compound & symmetry & functional & result & experiment \\
\hline
Li2NiNpO6 & P1 & r2SCAN+U & site moments (Ni) 1.06 μB; site moments (Np) 0.09 μB & - \\
Fe3PdP4 & Pm & r²SCAN & site moments (Pd) -0.04 μB & - \\
Sc5Ta & Amm2 & r²SCAN & site moments (Ta) -0.09 μB & - \\
MnS8Ta4 & P63/mmc & r²SCAN & site moments (Mn) 4.12 μB & Mn0.25TaS2 (alloy): ordered moment 4.2 μB (for Mn, 4.2 K) \\
La4Zn & I4/mmm & r²SCAN & site moments (Zn) -0.08 μB & - \\
CoNZr3 & Cmcm & r²SCAN & site moments (Co) 1.13 μB & - \\
CuNi2Pt2 & Immm & r²SCAN & site moments (Ni) 0.89 μB; site moments (Pt) 0.26 μB; site moments (Cu) 0.03 μB & - \\
FeIrMgO6 & P-31c & r2SCAN+U & site moments (Fe) 3.95 μB; site moments (Ir) -0.69 μB & - \\
MnNi8Sc3 & R3m & r²SCAN & site moments (Mn) 4.03 μB & - \\
Hf3Fe2Zn3 & P-62m & r²SCAN & site moments (Hf) -0.17 μB; site moments (Fe) 2.06 μB & - \\
lithium cerium tetraphosphate & C2/c & r2SCAN+U & site moments (Ce) 0.95 μB & - \\
CoFe5Pt2 & I4/mmm & r²SCAN & site moments (Co) 2.01 μB; site moments (Pt) 0.46 μB & - \\
Cs2F6In & P63mc & r²SCAN & site moments (In) 0.06 μB & - \\
Co4IrRh & F-43m & r²SCAN & site moments (Co) 2.11 μB; site moments (Rh) 0.89 μB; site moments (Ir) 0.87 μB & - \\
O4YbZn3 & Cmmm & r²SCAN & site moments (Yb) 0.32 μB & - \\
Ga2SiZr5 & I4/mcm & r²SCAN & site moments (Ga) -0.03 μB; site moments (Si) -0.07 μB & - \\
Rh5VZn4 & P4/mmm & r²SCAN & site moments (V) 0.77 μB & - \\
TiCoNiAl & F-43m & r²SCAN & site moments (Ti) 0.07 μB; site moments (Co) 1.38 μB; site moments (Ni) 0.65 μB & - \\
CsCu2Mn3Te6 & C2/m & r2SCAN+rVV10 & site moments (Cu) -0.05 μB & - \\
Cr2GeSe6V & R3 & r²SCAN & site moments (V) 1.86 μB & - \\
FeNi4Pd & C2/m & r²SCAN & site moments (Fe) 3.20 μB; site moments (Pd) 0.33 μB & - \\
CuNi2O24P6Ti3 & P1 & r2SCAN+U & site moments (Cu) 0.81 μB & - \\
RbMnPaO5 & Cc & r2SCAN+U & site moments (Mn) 2.41 μB; site moments (Pa) 0.05 μB & - \\
Co2FeNRh & P4/mmm & r²SCAN & site moments (Fe) 2.84 μB; site moments (Co) 1.70 μB; site moments (Rh) 1.06 μB; site moments (N) 0.11 μB & - \\